Calculations on Ni$_{16}$Nb$_6$Ge$_3$As$_4$ in I4/mmm, #139 with r²SCAN yield a formation energy of -0.36 eV/atom.

Calculations on the (0 1 0) facet of AlGaSmLaO$_6$ in Pc, #7 with r²SCAN (remark: 4f levels left out) yield an ionization potential of 6.13 eV.

With r²SCAN, we obtain for the (12-33) surface of Fe7Co2 in P-3m1 a surface energy of 2.78 J/m2.

Calculations on Zr$_2$Cr$_2$SiO$_{12}$ in Pbcn, #60 with BEEF-vdW yield a density of 2.91 g/cm³ and an energy above competing phases of 11 meV/atom.

Calculations on TiAl2 in C2/m with r²SCAN yield a formation energy of -0.45 eV/atom.

Calculations on Ni$_2$BaB$_2$ in Cmcm, #63 with GGA-PBEsol yield a magnetic moment of 0.00 μB/atom.

Calculations on cadmium metastannate in R3c, #161 with r²SCAN yield a bulk modulus of 175 GPa. Experimentally, CdSnO3 (phase not stated) has a bulk modulus of 185 GPa.

With GGA-PBEsol, we obtain for Pd$_2$Rh$_4$Ru in R$\bar{3}$m, #166 a volume of 13.8 Å³/atom.

With r²SCAN, we obtain for K3BiO in P1 a bulk modulus of 11 GPa.

With HSE, we obtain for Al$_{10}$GaZn$_8$KS$_{24}$ in P1, #1 a magnetic moment of 0.00 μB/atom.

Calculations on Ta$_4$K$_6$O$_{13}$ in P4/mmm, #123 with HSE yield a theoretical band gap of 1.17 eV.

With r²SCAN, we obtain for the (20-5) surface of Fe3Pd8 in C2/m a surface energy of 1.80 J/m2.